Calculated properties

formula & space group & system & method & remark & smallest-magnitude principal value of the ¹⁷O hyperfine tensor [MHz] & oxygen-17 hyperfine interaction tensor eigenvalue with the middle absolute value [MHz] & ¹⁷O principal hyperfine coupling constant (largest in magnitude) [MHz] & core spin-polarisation contribution to A_iso(¹⁷O) [MHz] \\
\hline
magnesium oxide & Fm-3m, No. 225 & pair made of N incorporated on the O sublattice and Na incorporated on the Mg sublattice (N_O–Na_Mg), charge -1, spin 1/2, about C4v symmetry, nucleus: O with 6 Mg at 2.09 to 2.14 Å, 2.94 Å from the atom with the most spin, mean of 4 alike & DFT-HSE06 & - & -1.72 & -1.74 & -11.0 & 2.28 \\
ZnO & - & technetium at the zinc position, charge +2, spin 1/2, about Cs symmetry, nucleus: O with 3 Zn at 1.95 to 1.97 Å and 1 Tc at 2.15 Å, 2.15 Å from the atom with the most spin & DFT-HSE06 & the ground state is unsure; rough, as it's sensitive to the k-mesh & -1.81 & 2.99 & 4.95 & -0.12 \\
HfO2 & Pca21 & Mg on Hf's site next to Ta on Hf's site, charge 0, spin 1/2, about C1 symmetry, nucleus: O with 3 Hf at 2.05 to 2.15 Å, 2.76 Å from the atom with the most spin & DFT-HSE06 & this charge is never the stable one; the electron may be partly the host's own & -0.94 & -1.04 & -14.1 & 3.40 \\
monoclinic gallium oxide & - & pair made of Fe incorporated on the Ga sublattice and Mg incorporated on the Ga sublattice (Fe_Ga–Mg_Ga), charge +1, spin 3/2, on the Ga site with 6 O at a mean 2.00 Å and the Ga site with 6 O at a mean 2.00 Å, about C1 symmetry, nucleus: O with 1 Fe at 1.83 Å and 2 Ga at 1.91 to 2.05 Å, 1.83 Å from the atom with the most spin & DFT-HSE06 & the ground state is unsure & 6.68 & -8.25 & -19.9 & 1.70 \\
cubic yttrium oxide & Ia-3, No. 206 & Cl incorporated on the O sublattice (Cl_O), charge 0, spin 1/2, about C1 symmetry, nucleus: O with 4 Y at 2.22 to 2.30 Å, 4.24 Å from the atom with the most spin & DFT-HSE06 & - & -8.76 & -8.88 & -15.2 & 1.32 \\
m-zirconia & - & pair made of Hf incorporated on the Zr sublattice and N incorporated on the O sublattice (Hf_Zr–N_O), charge 0, spin 1/2, on the O site with 3 Zr at a mean 2.09 Å, about C1 symmetry, nucleus: O with 3 Zr at 2.17 to 2.27 Å and 1 Hf at 2.24 Å, 2.96 Å from the atom with the most spin & DFT-HSE06 & this charge is never the stable one & -2.67 & -2.70 & -9.79 & 1.70 \\
ordered Hf0.5Zr0.5O2 & Pc, No. 7 & pair made of La incorporated on the Zr sublattice and Ti incorporated on the Hf sublattice (La_Zr–Ti_Hf), polar orthorhombic phase, Hf and Zr in alternate (001) planes, charge -2, spin 1/2, about C1 symmetry, nucleus: O with 1 Ti at 1.92 Å, 1 Hf at 2.03 Å and 1 La at 2.40 Å, 1.92 Å from the atom with the most spin & DFT-HSE06 & - & 2.42 & 5.32 & 6.90 & -1.50 \\
cassiterite (tin dioxide) & - & pair made of N incorporated on the O sublattice and N incorporated on the O sublattice (N_O–N_O), charge -1, spin 1/2, about Cs symmetry, nucleus: O with 3 Sn at 2.06 to 2.07 Å, 2.95 Å from the atom with the most spin, mean of 2 alike & DFT-HSE06 & - & -0.16 & -0.41 & -7.29 & 1.54 \\
α-alumina & - & pair made of C incorporated on the O sublattice and F incorporated on the O sublattice (C_O–F_O), charge +1, spin 1, about C1 symmetry, nucleus: O with 4 Al at 1.84 to 2.01 Å, 2.73 Å from the atom with the most spin & DFT-HSE06 & the ground state is unsure & -9.29 & -9.48 & -20.1 & 2.60 \\
quartz (silica) & P3221, No. 154 & pair made of S incorporated on the O sublattice and Sn incorporated on the Si sublattice (S_O–Sn_Si), charge -1, spin 1/2, about C1 symmetry, nucleus: O with 2 Si at 1.60 to 1.62 Å, 4.34 Å from the atom with the most spin & DFT-HSE06 & - & -4.08 & -4.20 & -7.90 & 0.85 \\
hafnon (hafnium silicate) & - & pair made of B incorporated on the Si sublattice and P incorporated on the Si sublattice (B_Si–P_Si), charge +1, spin 1/2, about Cs symmetry, nucleus: O with 1 B at 1.46 Å and 2 Hf at 2.15 to 2.20 Å, 2.5 Å from the atom with the most spin, mean of 2 alike & DFT-HSE06 & - & 3.42 & 3.65 & -19.5 & 6.21 \\
bixbyite indium oxide & - & pair made of Al incorporated on the In sublattice and Ga incorporated on the In sublattice (Al_In–Ga_In), charge +1, spin 1/2, on the In site with 6 O at a mean 2.18 Å and the In site with 6 O at a mean 2.19 Å, about C1 symmetry, nucleus: O with 4 In at 2.12 to 2.27 Å, 2.71 Å from the atom with the most spin & DFT-HSE06 & - & 2.27 & 2.61 & -29.2 & 8.91 \\
zirconium silicate & I41/amd, No. 141 & pair made of P incorporated on the Si sublattice and P incorporated on the Si sublattice (P_Si–P_Si), charge +1, spin 1/2, about Cs symmetry, nucleus: O with 1 P at 1.55 Å and 2 Zr at 2.24 to 2.33 Å, 4.37 Å from the atom with the most spin, mean of 2 alike & DFT-HSE06 & this charge is never the stable one & -2.41 & -2.52 & -3.04 & -0.03 \\
hexagonal lanthanum oxide & - & pair made of Al incorporated on the La sublattice and Sr incorporated on the La sublattice (Al_La–Sr_La), charge 0, spin 1/2, about C1 symmetry, nucleus: O with 1 Al at 1.79 Å and 3 La at 2.49 to 3.24 Å, 2.74 Å from the atom with the most spin & DFT-HSE06 & a lower, rearranged state exists & 0.73 & 1.29 & -55.3 & 16.1 \\
4H-SiC & P63mc & Sc on Si's site next to interstitial O, 4H polytype, charge +1, spin 1, on the quasi-cubic site of Si, about C1 symmetry, nucleus: O with 1 C at 1.37 Å, 1 Si at 1.68 Å and 1 Sc at 2.03 Å, part of the defect, 1.37 Å from the atom with the most spin & DFT-HSE06 & the ground state is unsure & 1.90 & -2.04 & -18.3 & 5.29 \\
argutite (germanium dioxide) & - & Mn incorporated on the Ge sublattice (Mn_Ge), charge -1, spin 2, about D2h symmetry, nucleus: O with 2 Ge at 1.85 to 1.87 Å and 1 Mn at 1.92 Å, 1.92 Å from the atom with the most spin, mean of 4 alike & DFT-HSE06 & - & -0.64 & 0.70 & -3.47 & -0.01 \\